1. In₂S₂Te in #109: strained cells' levels (r2SCAN, without spin-orbit coupling) hole deformation potential 0.6 eV
2. L21 Cu₂InZr: DFT (PBEsol) crystallographic density Dx 8.67 g/cm3, energy relative to the most stable decomposition products -27 meV per atom, total density of states (TDOS) at EF 0.33 per eV per atom
3. Ti8N5 in P-4m2, (100) surface: DFT (r2SCAN) surface energy γ 1.80 J/m^2
4. CNiZr₃ in #63, (130) surface plane, spin-paired calculation: DFT (r2SCAN) WF 3.74 eV
5. CaO₆Ru₂ in #162: DFT (r2SCAN) crystallographic density Dx 4.93 g/cm3, energy relative to the most stable decomposition products -43 meV per atom, cohesive energy 5.18 eV per atom
6. Ca₂O₄Zr in #55: r2SCAN, of the electrons alone, at long wavelengths birefringence Δn 0.092, index of refraction 1.957
7. AlHf₂Mn₈Nb in #156: DFT (r2SCAN) maximum local magnetic moment 3.03 μB, magnetization 0.00 T, abs((N_↑ − N_↓)/(N_↑ + N_↓)) at EF 0.00 %
8. chalcopyrite cadmium tin phosphide, (116) surface plane: r2SCAN+rVV10 surface energy γ 0.87 J/m^2